a-InGaO (In:Ga = 1:5), Ga atom (bonded to 4 O; 3.14 Å from the defect) at an O vacancy (charge +2; the missing O was bonded to 3 Ga; nearest metals Ga at 2.1 Å, Ga at 2.5 Å, Ga at 2.8 Å, Ga at 3.1 Å and Ga at 3.2 Å) / DFT-r2SCAN (remark: not checked against measurements; a learned potential made the glass; without the cell's charged background, about 0.2 eV higher per unit of positive charge; with the core hole its sign may differ) / Ga 1s BE shift (initial state only) vs. mean Ga BE of the defect-free film: 0.25 eV / initial-state chemical shift of the Ga 1s XPS binding energy from the same atom's defect-free value: 0.17 eV
ScAl (Pm-3m), free-standing 1.07 nm thick (111) film, 11 atomic layers, both faces Al-terminated / DFT-r2SCAN (remark: not checked against measurements) / E − E_bulk per atom (0 K, μ of excess atoms set to that of metallic Al): 0.353 eV/atom / 0 K surface excess energy per nominal area with a metallic Al reservoir for off-stoichiometric atoms: 1.58 J m-2
rhombohedral molybdenum disulfide, substitutional Sc on the Mo site / DD-RSH-CAM (remark: this method missed its lab check) / maximum stable charge state: 0.00 e
tetragonal SrTiO3 (I4/mcm), vacancy of Ti, net spin 1 μB at charge -1 and 0 μB at charge -2, in a metastable form at charge -1 / DFT-HSE06 (remark: one charge is never the lowest (negative U); depends on the cell's size; may include a distortion of the host itself; such energies were too low in their lab check) / Eem for electron capture at q = -1 (vertical, if radiative): 1.13 eV / vertical optical ionization energy, hole to the valence band, initial charge state -1: 2.22 eV
Si3H8* → SiH3SiH2SiH2* + H* over Si-terminated tetragonal MoSi2(112) in the presence of 1.8 C6H6 per nm², 1.65 nm² cell / harmonic transition-state theory on rev-vdW-DF2 (remark: this method missed its lab check on clean surfaces' barriers) / log₁₀ of the forward rate constant kf (s⁻¹) at 200 °C: 4.4 / log₁₀ of the forward rate constant kf (s⁻¹) at 300 °C: 5.6 / log₁₀ of the forward rate constant kf (s⁻¹) at 400 °C: 6.5
amorphous Al2O3/amorphous InGaZnO4 heterostructure, In atom (bonded to 6 O at 2.08 to 2.41 Å; 2.8 Å from the defect's centre; 0.7 Å into the amorphous InGaZnO4 from the interface) at an O vacancy with added N (charge +5; 1.9 Å into the amorphous InGaZnO4 from the interface) in a stack / r2SCAN ΔSCF on HSE06 geometries (remark: atoms' shifts narrowly missed their lab check; one small model of the interface; includes a wider rearrangement of the stack; an unsure alignment; atoms move off their sites; the passivant doesn't stay bonded at the defect) / In 3d BE shift vs. the same atom without the defect: 1.18 eV
cubic indium oxide, Ga–Ti defect pair (Ga_In–Ti_In), charge +1, on the In site with 6 O at 2.13 to 2.23 Å / DFT-r2SCAN / QTAIM charge of a single In atom 4.8 Å away from the defect centre: 1.93 e
gallium arsenide (GaAs), As–B defect pair (As_Ga–B_Ga), charge +1, Cs symmetry, local vibrational mode: the highest of 3 / PBEsol at r2SCAN's lattice / harmonic mode frequency ω (64-site supercell, Brillouin zone sampled at one point): 525 cm^-1
the reaction Al(CH3)3* + MoF6* → Al(CH3)3F* + MoF5* on Mo(111) / harmonic transition-state theory on RPBE//rev-vdW-DF2 (remark: the path may rise further; only an estimate, as no saddle converged; further bonds break past the saddle) / log₁₀(k_−1/s⁻¹), reverse step, per site with θ = 1 for each reacting adsorbate, T = 300 °C: 3.1
amorphous multicomponent oxide with In, Ga and Zn cations in a mole ratio of 1:4:1, O atom (bonded to 2 Ga and 1 Zn; 3.32 Å from the defect) at an O vacancy (charge +2; the missing O was bonded to 1 In, 1 Ga and 1 Zn; nearest metals Ga at 2.4 Å, Zn at 2.6 Å, In at 2.6 Å, Ga at 2.8 Å and Ga at 2.9 Å) / LAK on r2SCAN geometries (remark: such values missed their lab check; a learned potential made the glass; the sign means little, as η is near 1) / ¹⁷O QCC (C_Q): -5.10 MHz
carbon-doped t-HfO2 (P42/nmc), anion-site dopant fraction 1.56%, compensating oxygen-vacancy fraction 1.56% of O sites, stress-free, Hf32CO62 cell / DFT-HSE06 (remark: not checked against measurements; the tetragonal cell is distorted, and is tetragonal only on average) / shortest pseudocubic lattice parameter: 5.082 Å / middle pseudocubic lattice parameter: 5.084 Å / maximum pseudocubic lattice parameter: 5.183 Å
the reaction Ir(acac)3* → Ir(acac)2* + acac* on Ir(111) precovered with 7.4 Si per nm², 1.61 nm² cell, acac: acetylacetonate / optB88-vdW//rev-vdW-DF2 (remark: the same calculation in rev-vdW-DF2 missed its lab check on clean surfaces' barriers; DFT didn't follow the whole path) / activation barrier relative to the adsorbed reactant: 1.38 eV / transition-state level on the energy profile, with the gas-phase reactant as zero: -0.93 eV
one Re atom on substrate-free monolayer 1H-MoSe2 with a Mo-centred vacancy complex that includes all six Se neighbours, three from each face, where it lands, in a periodic sheet of 74 atoms / r2SCAN+rVV10 / highest occupied molecular orbital (HOMO) energy with respect to the vacuum on the atom's side of the sheet: -5.35 eV / E_LUMO − E_vac (atom side): -5.04 eV
bare rutile GeO2(110), etch step *GeCl2 + HCl(g) → *GeCl2-Cl + H (on 1 O) (HCl splitting its H-Cl bond; once the site has reacted with 2 HCl), 1.07 nm² cell / r2SCAN+rVV10 (remark: not checked against measurements; sensitive to the slab's thickness) / activation barrier relative to the adsorbed reactants: 1.18 eV / TS energy relative to isolated reactants: 0.63 eV / overall activation barrier ΔE‡ (largest uphill difference between any state and a subsequent one): 1.18 eV
tungsten disulfide (WS2), sulfur recoil atom, 2H polytype, bonded to 3 W, 150-atom cell at 0 K, at r2SCAN+rVV10's lattice, kicked about 3° off [10-10], 65° from pointing at a bonded neighbour, on a line that passes 1.4 Å from the W atom 3.7 Å ahead, one trajectory after a recoil of 24.8 eV / r2SCAN molecular dynamics (remark: may be off, as a trajectory didn't conserve energy well) / distance between the recoiling atom and its original site 39.51 fs into the recoil: 3.34 Å / distance between the recoiling atom and its original site 59.72 fs into the recoil: 4.32 Å / distance between the recoiling atom and its original site 88.88 fs into the recoil: 5.33 Å / distance between the recoiling atom and its original site 132.43 fs into the recoil: 5.81 Å / distance between the recoiling atom and its original site 197.79 fs into the recoil: 6.14 Å / distance between the recoiling atom and its original site 295.59 fs into the recoil: 5.50 Å
Li and Ta co-doped wurtzite GaN (8.33% and 8.33% of cation sites, respectively), stress-free, one quasi-random Ga40Li4Ta4N48 cell, uniform polarization reversal through the layered hexagonal structure / r2SCAN+rVV10 / mean anion displacement between the two polarization states, relative to the cations: 1.185 Å / effective anion charge averaged over the switching path: -2.99 e
bare 4H-polytype SiC(11-20), C atom (in C2H6ClSi; bonded to 3 H and Si; one of 2 alike) of reacted SiMe3Cl (split into C2H6ClSi (on C and Si) and CH3 (on Si)), coverage 0.93 per nm² / r2SCAN ΔSCF on r2SCAN+rVV10 geometries (remark: its lab check passed, but had no case like this; other products may be lower) / C 1s BE (vs. E_vac of the adsorbate-free surface, one-point calibration to experiment): 289.96 eV / C 1s binding energy shift relative to the substrate peak: 2.15 eV / initial-state C 1s chemical shift referenced to the substrate signal: 0.61 eV / relaxation contribution to the C 1s chemical shift with respect to the substrate peak: 1.54 eV
GaAlAs2 (P-4m2) with a substitutional C concentration of 6.8×10²⁰/cm³ (6.25% of Ga lattice sites), ordered alloy, periodic array of neutral dopants, at the undoped r2SCAN lattice, no spin-orbit coupling / TASK on r2SCAN geometries (remark: not checked against measurements) / total magnetic moment per dopant: 0.75 μ_B / site-projected magnetic moment of C: 0.12 μ_B / magnetic moment μNN on the neighbors of C: 0.15 μ_B
a-GaZnO (Ga:Zn = 2:1), Ga atom (neighbours O at 1.79, 1.90, 1.90 and 1.94 Å; nearest metal Ga at 3.09 Å; 4.75 Å from the defect) at an O vacancy (charge +1; the missing O was bonded to 2 Ga and 1 Zn; nearest metals Ga at 1.7 Å, Ga at 1.7 Å, Zn at 2.1 Å, Zn at 3.6 Å and Zn at 3.8 Å) / HSE06 on r2SCAN geometries (remark: a learned potential made the glass; this form is never the stable one in HSE06) / spin-up minus spin-down s-electron count in the atomic PAW sphere: 0.001 electrons / p contribution to the atom's net spin in its projector augmented-wave (PAW) sphere: 0.002 electrons / nd↑ − nd↓ in the atom's PAW sphere: 0.000 electrons
rutile TiO2 with 2 W for Ti and 1 Ti vacancy in 16 formula units, lowest arrangement found, stress-free, space group Fmmm, the ideal rutile cell's axes a ≤ b / DFT (LDA) (remark: not checked against measurements) / a: 4.578 Å / b lattice parameter: 4.578 Å / c lattice parameter: 2.914 Å / formula unit volume Vfu: 30.53 Å³ / maximum deviation of the cell angles from 90°: 0.4 °
A-type lanthanum oxide, Ge–N defect pair (Ge_La–N_O), in its lowest form at each charge / DD-r2SCAN (remark: not checked against measurements) / defect relaxation volume for q = 0: -1.4 Å³ / rate of change of formation energy with (001) in-plane biaxial tensile strain at charge 0: 181 meV/% / strain derivative of the defect formation energy under uniaxial tension along [100], charge state 0: 35 meV/%
V_Ge center in the near-interface region of SiO2-on-Si0.75Ge0.25(110) with Si0.75Ge0.25 strained in plane to Si, 6.8 Å into the Si0.75Ge0.25 from interface 1, at a site bonded to 1 Ge + 3 Si / DFT-HSE06 (remark: one site in one model; the defect moves or rebonds away from this site; this method missed its lab check) / isotropic Si-29 hyperfine coupling constant of the atom with the largest spin density, charge state -3: -448.8 MHz
amorphous Ta48Si12C40, melt-quenched / r2SCAN on PBEsol geometries (remark: some light atoms bonded to each other; a learned potential made the glass) / approximate Ta contribution to the projected density of states at the Fermi level: 86 % / approximate Si contribution to the projected density of states at the Fermi level: 3 % / approximate C contribution to the projected density of states at the Fermi level: 11 %
reaction Al(CH3)2Cl* → Al(CH3)Cl* + CH3* on Al/Ni-terminated NiAl(110) precovered with 3.0 (EtCp) per nm², 1.64 nm² cell / rev-vdW-DF2 (remark: this method missed its lab check on clean surfaces' barriers) / transition-state level on the energy profile, with the gas-phase reactant as zero: 0.60 eV